First-principles data

scheelite lutetium orthovanadate, -1.2% biaxial strain in the (110) plane by GGA-PBEsol -> energy relative to the unstrained structure 2.355 meV per atom, average in-plane normal stress (+ tensile, − compressive) -2.574 GPa